Formula  Symmetry  Case  Method  Result  expt.
zinc-blende HfC  F-43m  -  PBEsol  length of lattice vector a 4.994 Å; D_calc 10.16 g/cc; mean nearest-neighbour distance 2.163 Å; shortest interatomic distance d_min 2.163 Å  HfC (NaCl type, Fm-3m): density = 12.6 g/cm³
ferroelectric LiTaO3  R3c, rhombohedral  point defect Li_Ta×, relative to the pure elements, supercell of 40 atoms  r2SCAN+D3(BJ)  formation energy 13.52 eV  -
ordered Sc0.75Ga0.25N  I4/mmm, tetragonal  -  PBE  E_f -1.37 eV/atom  -
ordered Ta0.2Nb0.8N  P-6m2, hexagonal  -  PBEsol  length of lattice vector a 2.932 Å; c 14.30 Å  -